When O substituting for N (site 3 of 3) in Ti4CrN5 (R-3m) (20% O) is calculated with PBEsol+DMFT, the max. long-lived d moment (PM state) is 2.601 μB and the max. d-shell μ_inst is 2.879 μB. We ran HSE06 on a (11-20)-oriented surface of RbGeSbBr6 (P312) (3.6 Å slab) and found that its calculated minimum direct band gap is 2.963 eV. We ran HSE06 on the neutral point defect Al_{i} in Sr4Mg3Al (P4/mmm) (32-site supercell, all Δμ = 0 relative to the elemental phases) (remark: doubtful: it includes the strain energy of another functional's geometry) and found that its defect formation enthalpy ΔHf is 1.02 eV. When the neutral point defect V_{Ag} in AuAgIn4 (P4/mmm) (24-site supercell, all Δμ = 0 relative to the elemental phases) is calculated with r2SCAN, the defect formation enthalpy ΔHf is 0.54 eV. When CaRuO3 (P6322) is calculated with r2SCAN, the unit cell dimension a is 5.480 Å and the c lattice constant is 5.110 Å. When the point defect Sb_{Te} (site 4 of 6) in Ge3Bi2Te6 (Cm) (on 1 of 18 sublattice sites) is calculated with rVV10, the substitutional energy is 0.41 eV. When a (11-20)-oriented surface of KInO2 (P63/mmc) (8.3 Å slab) is calculated with r2SCAN+D4, the E_vac − E_CBM is 2.08 eV. When the neutral point defect N_{i} in Mg2YPd5 (I4/mmm) (32-site supercell, all Δμ = 0 relative to the elemental phases) is calculated with r2SCAN+D3(BJ) (remark: doubtful: it includes the strain energy of another functional's geometry), the defect formation enthalpy ΔHf is 0.74 eV. When La substituting for Ba (site 2 of 2) in 6H-BaFeO3 (P63/mmc) (1 in 6) is calculated with r2SCAN, the unit cell dimension a is 5.589 Å, the c lattice constant is 13.64 Å, the ⟨d⟩ from the doped site to its 12 NNs is 2.773 Å and the change in average atomic volume is -1.477 %. When a (11-20)-oriented surface of GaSiO3 (P-31m) (9.4 Å slab) is calculated with PBEsol+D3(BJ), the ionisation energy is 7.36 eV. We ran LDA on the neutral point defect V_{Al} (4-fold site) in LaIr2CoAl4 (R-3m) (supercell size: 32 atoms) and found that its DOS within ~0.4 eV of EF is 0.533 states/eV per atom. We ran r2SCAN on the neutral point defect V_{Co} (8-fold site) in MnCo4Ga3 (R-3m) (32-site supercell, all Δμ = 0 relative to the elemental phases) and found that its defect formation enthalpy ΔHf is 0.68 eV. We ran WC on a slab cut parallel to the (0001) plane of Pt3Zn2 (thickness ≈ 11 Å, indexed as {111} in the underlying cubic cell) and found that its DOS within ~0.2 eV of EF is 0.498 states/eV per atom. When NbAu2 (Cmcm) is calculated with OFR2, the DOS within ~0.4 eV of EF is 0.606 states/eV per atom. When a (1 0 1)-oriented surface of BaSr2Sc2O6 (I4/mmm) (4.0 Å slab) is calculated with HSEsol, the calculated energy band gap is 4.10 eV. When the neutral point defect Ga_{As} (next to 4 Ga) in Ga4Al4N5As3 (Cm) (supercell size: 32 atoms) is calculated with WC, the DOS within ~0.4 eV of EF is 0.108 states/eV per atom.